Formula  Case  Functional  Eckart tunneling correction factor for the highest transition state at 100 °C  Eckart tunneling correction factor for the highest transition state at 200 °C  Eckart tunneling correction factor for the highest transition state at 300 °C  Eckart tunneling correction factor for the highest transition state at 400 °C
gas-phase reaction Si(CH3)3(N(CH3)2) + Si(OH)2(OSiH3)2 → Si(CH3)3(OSi(OH)(OSiH3)2) + HN(CH3)2  second reactant: a molecular model of a geminal silanol; surface modeled: silica  ωB97M-V//ωB97X-D3(BJ)  1  1  1  1